According to rev-vdW-DF2, the reaction NiCp(NO)(g) + 4 N2O(g) → Ni(s) + 5 CO(g) + 5/2 H2(g) + 9/2 N2(g) (remark: this method missed its lab check, putting depositions too far uphill) has a ΔE_elec of reaction of -5.40 eV, a ΔG at 200 °C with each gas at 1 bar of -11.31 eV, a ΔG at 300 °C with each gas at 1 bar of -12.35 eV and a ΔG at 400 °C with each gas at 1 bar of -13.40 eV.

According to RPBE//rev-vdW-DF2, the reaction WO2Cl2(g) + 3/2 HCHO(g) → W(s) + 3/2 CO2(g) + 2 HCl(g) + 1/2 H2O(g) (remark: this method missed its lab check, putting depositions too far uphill) has a ΔE_elec of reaction of 0.47 eV, a ΔG at 200 °C with each gas at 1 bar of -0.35 eV, a ΔG at 300 °C with each gas at 1 bar of -0.50 eV and a ΔG at 400 °C with each gas at 1 bar of -0.66 eV.